First-principles data

* ordered In0.5Al1.5O3 (space group R-3): DFT (PBEsol) mean atomic volume 9.6 Å³/atom
* B2 AuMg: revPBE density of states within about 0.2 eV of the Fermi energy 0.293 states/eV per atom, average Fermi velocity 13.28 10⁵ m/s